Computed values

α-quartz silicon dioxide, vacancy–As complex (v_O–As_Si)
functional: HSE06
remark: the host may rearrange around As_Si–v_O(+1)
transition level above valence band (+1/0): 4.96 eV
transition level below conduction band (+1/0): 2.82 eV

Ag1 Se3 Sr1 Y1(010) slab (Cmcm, #63), terminated by Sr over 2 Se
functional: r2SCAN+rVV10
outer atoms move out from slab middle (Sr): -0.61 Å

BeGeAs2 (I-42d), (101) surface, ending in As over Be and, on the other side, ending in Be over As
functional: r²SCAN
mean surface energy: 1.17 J/m²
mean tensile surface stress averaged over directions: 1.3 N/m

O6 Sb1 Sn1 V1(110) slab (P4_2nm, #102), terminated by 3 O over Sn2V2Sb2O6
functional: r2SCAN+U
surface energy: 1.15 J/m²

B2 C2 Mg1 (Cmce, #64), N atom occupying a C lattice site (N_C), at (0.25, 0.43, 0.25), Wyckoff 8e, for the growth condition that minimizes the defect's E_f
functional: r2SCAN with HSE06 band edges
formation energy with Fermi level at valence band top (charge +1): -0.88 eV
formation energy with Fermi level at valence band top (charge 0): 0.95 eV

Hf3 N2 O3 (Cm, #8), missing O atom (v_O), site 2a: 0.81 0 0.32
functional: r2SCAN with HSE06 band edges
remark: further charges may be stable
unpaired electrons (charge +2): 0.00
unpaired electrons (charge +1): 1
unpaired electrons (charge 0): 0.00

Ba3Au2 (R-3m)
functional: r2SCAN+rVV10
volume: 43.1 Å³ per atom

RbLaNb2O7 (Imma), (010) surface, ending in half a plane of Rb over O, from the bulk band edges
functional: r²SCAN
ionization potential: 4.76 eV